1. K₂Li₂TiS₄ (space group P4₂/mcm): HSEsol net magnetization 0.00 Bohr magnetons per atom
2. Mn2RhO6 (space group C2/m): LDA formation enthalpy -1.64 eV per atom